Simulation summary

When a Ga atom (neighbours O at 1.87, 1.89 and 1.90 Å; H at 1.53 Å; nearest metal Ga at 3.04 Å; 1.53 Å from the defect) at interstitial H (charge -1; as H on metal; nearest metals Ga at 1.5 Å, Ga at 3.0 Å, Ga at 3.1 Å, Ga at 3.1 Å and Ga at 3.2 Å) in amorphous form of Ga2O3 is calculated with r2SCAN (remark: such values missed their lab check; a learned potential made the glass; usually not the lowest form at this charge), the nuclear quadrupole coupling constant C_Q of ⁷¹Ga is -32.9 MHz and the asymmetry ηQ of the quadrupole coupling tensor is 0.10.

When a Ga atom (bonded to 4 O at 1.83 to 1.86 Å) in amorphous InGaZnO4 (defect-free, quenched sample 4) is calculated with LAK on r2SCAN geometries (remark: such values missed their lab check; a learned potential made the glass), the nuclear quadrupole coupling constant C_Q of ⁷¹Ga is 19.9 MHz.

We ran LAK on r2SCAN geometries on a Ga atom (bonded to 4 O at 1.80 to 1.86 Å) in amorphous In-Ga-Zn oxide (In:Ga:Zn = 1:2:1) (defect-free, quenched sample 1) (remark: such values missed their lab check; a learned potential made the glass) and found that its nuclear quadrupole coupling constant C_Q of ⁷¹Ga is -10.3 MHz.

We ran LAK on r2SCAN geometries on a Ga atom (neighbours O at 1.84, 1.84 and 1.84 Å; H at 1.64 Å; nearest metal Zn at 2.97 Å; 1.64 Å from the defect) at an O vacancy holding two H (charge 0; as two H on metals; the missing O was bonded to 2 In, 1 Ga and 1 Zn; nearest metals In at 1.6 Å, Ga at 1.8 Å, Zn at 2.7 Å, In at 3.3 Å and Ga at 3.8 Å) in amorphous indium gallium zinc oxide with an atomic ratio of In:Ga:Zn = 1:3:2 (remark: such values missed their lab check; a learned potential made the glass; the structure isn't a minimum in HSE06; includes a lasting rearrangement of the glass) and found that its nuclear quadrupole coupling constant C_Q of ⁷¹Ga is 12.5 MHz and its asymmetry ηQ of the quadrupole coupling tensor is 0.31.

When a Ga atom (bonded to 6 O at 1.86 to 2.15 Å) in amorphous In-Ga-O with In:Ga = 1:1 (pristine, quenched model 3) is calculated with r2SCAN (remark: such values missed their lab check; a learned potential made the glass), the nuclear quadrupole coupling constant C_Q of ⁷¹Ga is -23.6 MHz and the asymmetry ηQ of the quadrupole coupling tensor is 0.12.

We ran LAK on r2SCAN geometries on a Ga atom (bonded to 4 O; 3.82 Å from the defect) at interstitial H (charge +1; as a hydroxyl; nearest metals Ga at 2.3 Å, Zn at 2.5 Å, Ga at 2.5 Å, Ga at 2.5 Å and Zn at 2.8 Å) in amorphous indium gallium zinc oxide with an atomic ratio of In:Ga:Zn = 1:4:1 (remark: such values missed their lab check; a learned potential made the glass) and found that its nuclear quadrupole coupling constant C_Q of ⁷¹Ga is 13.5 MHz.

When a Ga atom (bonded to 5 O at 1.83 to 2.07 Å) in amorphous Ga-Zn-O with Ga:Zn = 5:1 (pristine, quenched model 1) is calculated with HSE06 on r2SCAN geometries (remark: such values missed their lab check; a learned potential made the glass), the nuclear quadrupole coupling constant C_Q of ⁷¹Ga is -25.3 MHz.

We ran LAK on r2SCAN geometries on a Ga atom (bonded to 4 O; 3.84 Å from the defect) at interstitial H (charge -1; as H on metal; nearest metals In at 1.8 Å, In at 2.2 Å, Ga at 2.6 Å, In at 2.8 Å and In at 3.4 Å) in amorphous In-Ga-Zn oxide (In:Ga:Zn = 3:1:1) (remark: such values missed their lab check; a learned potential made the glass; usually not the lowest form at this charge; includes a lasting rearrangement of the glass) and found that its nuclear quadrupole coupling constant C_Q of ⁷¹Ga is 19.4 MHz.